With DFT-LDA, we obtain for Nb4AsP3 (Cm) (remark: doubtful: it includes the strain energy of another functional's geometry) a total energy with respect to the C2-ordered phase of -6.835 meV per atom.
Calculations on HfZrN2 (C2/m) (R-3m order) with LAK (remark: doubtful: it includes the strain energy of another functional's geometry) yield a total energy with respect to the C2-ordered phase of -8.445 meV per atom.
With HSE, we obtain for YLuSi2O7 (No. 15) (remark: doubtful: it includes the strain energy of another functional's geometry) a total energy with respect to the C2-ordered phase of 0.905 meV per atom.
With PET-MAD-S 1.6 (machine-learned potential), we obtain for ordered Sc0.5Ga0.5N (No. 12) a total energy with respect to the C2-ordered phase of -5.782 meV per atom.
Calculations on LuScTi2O7 (No. 12) with GGA-PBEsol yield a total energy with respect to the C2-ordered phase of -2.316 meV per atom and a hole effective mass (harmonic mean over directions) of 1.342 m0.
Calculations on CdIn2Se2Te2 (Ama2) with GGA-PBE yield a total energy with respect to the C2-ordered phase of 15.85 meV per atom.
Calculations on TiIrBr6 (No. 15) with PBE+rVV10L (remark: doubtful: it includes the strain energy of another functional's geometry) yield a total energy with respect to the C2-ordered phase of -23.20 meV per atom.
Calculations on Li2TaNbO6 (C2/c) with DFT-LDA yield a total energy with respect to the C2-ordered phase of -0.113 meV per atom.